Calculated properties

Task: estimate the GGA-PBE result for GaAlSb$_2$ (P$\bar{4}$m2, No. 115).
Answer: volume 30.1 Å³ per atom

Task: estimate the GGA-PBE result for cubic sodium tantalate (Pm$\bar{3}$m, No. 221) (at p = 4 GPa) (remark: doubtful).
Answer: hole mass (harmonic mean over directions) 1.529 m_e